r2SCAN run on PbRe2O8 in No. 157 finished: mean atoms-in-molecules (AIM) basin volume for Pb = 21.5 Å3, mean atoms-in-molecules (AIM) basin volume for Re = 11.3 Å3, mean atoms-in-molecules (AIM) basin volume for O = 16.2 Å3
r2SCAN run on La2RhAu3Al4 in No. 115 finished: mean atoms-in-molecules (AIM) basin volume for La = 21.9 Å3, mean atoms-in-molecules (AIM) basin volume for Rh = 25.9 Å3, mean atoms-in-molecules (AIM) basin volume for Au = 32.5 Å3, mean atoms-in-molecules (AIM) basin volume for Al = 8.9 Å3
r2SCAN run on Sc2NbPd9 in No. 123 finished: mean atoms-in-molecules (AIM) basin volume for Sc = 9.9 Å3, mean atoms-in-molecules (AIM) basin volume for Nb = 12.7 Å3, mean atoms-in-molecules (AIM) basin volume for Pd = 17.1 Å3
r2SCAN run on Ca2AgZn3 in Cm finished: mean atoms-in-molecules (AIM) basin volume for Ca = 14.8 Å3, mean atoms-in-molecules (AIM) basin volume for Ag = 28.0 Å3, mean atoms-in-molecules (AIM) basin volume for Zn = 23.2 Å3
r2SCAN run on MgIn6Sn5 in No. 65 finished: mean atoms-in-molecules (AIM) basin volume for Mg = 8.9 Å3, mean atoms-in-molecules (AIM) basin volume for In = 26.5 Å3, mean atoms-in-molecules (AIM) basin volume for Sn = 29.3 Å3
r2SCAN run on RbCaP3O9 in No. 188 finished: mean atoms-in-molecules (AIM) basin volume for Rb = 27.5 Å3, mean atoms-in-molecules (AIM) basin volume for Ca = 11.9 Å3, mean atoms-in-molecules (AIM) basin volume for P = 2.9 Å3, mean atoms-in-molecules (AIM) basin volume for O = 18.0 Å3
r2SCAN+rVV10 run on C15H10Cl2N2O2 in No. 2 finished: mean atoms-in-molecules (AIM) basin volume for C = 10.1 Å3, mean atoms-in-molecules (AIM) basin volume for H = 6.3 Å3, mean atoms-in-molecules (AIM) basin volume for O = 17.3 Å3, mean atoms-in-molecules (AIM) basin volume for N = 12.3 Å3, mean atoms-in-molecules (AIM) basin volume for Cl = 30.0 Å3
r2SCAN run on ZrZnSi in No. 62 finished: mean atoms-in-molecules (AIM) basin volume for Zr = 14.9 Å3, mean atoms-in-molecules (AIM) basin volume for Zn = 14.6 Å3, mean atoms-in-molecules (AIM) basin volume for Si = 19.4 Å3
r2SCAN run on In(SeO4)F in C2/m finished: mean atoms-in-molecules (AIM) basin volume for In = 11.4 Å3, mean atoms-in-molecules (AIM) basin volume for Se = 8.2 Å3, mean atoms-in-molecules (AIM) basin volume for O = 17.2 Å3, mean atoms-in-molecules (AIM) basin volume for F = 16.2 Å3
r2SCAN+rVV10 run on KCaI3 in Cmcm finished: mean atoms-in-molecules (AIM) basin volume for K = 22.7 Å3, mean atoms-in-molecules (AIM) basin volume for Ca = 14.6 Å3, mean atoms-in-molecules (AIM) basin volume for I = 53.1 Å3
r2SCAN+rVV10 run on Rb3Ag2CaBr9 in No. 164 finished: mean atoms-in-molecules (AIM) basin volume for Rb = 31.0 Å3, mean atoms-in-molecules (AIM) basin volume for Ag = 16.7 Å3, mean atoms-in-molecules (AIM) basin volume for Ca = 12.9 Å3, mean atoms-in-molecules (AIM) basin volume for Br = 38.0 Å3
r2SCAN run on MgNiRuSi in No. 216 finished: mean atoms-in-molecules (AIM) basin volume for Mg = 4.5 Å3, mean atoms-in-molecules (AIM) basin volume for Ni = 13.4 Å3, mean atoms-in-molecules (AIM) basin volume for Ru = 19.0 Å3, mean atoms-in-molecules (AIM) basin volume for Si = 12.8 Å3